Simulation summary

compound & space group & system & functional & mean a-axis lattice parameter in terms of the host cell [Å] \\
\hline
W & Im-3m & ordered alloy with Nb on 1 of 16 W sites, neutral W15Nb cell of symmetry Pm-3m & DFT-PBEsol & 3.160 \\